We ran r2SCAN on Zn2GaAl [P4/mmm] and found that its reflectance dip wavelength is 720 nm and its dip reflectivity R_dip is 79 %. We ran r2SCAN on YPd6In [P4/mmm, no. 123] and found that its reflectance dip wavelength is 730 nm and its dip reflectivity R_dip is 52 %.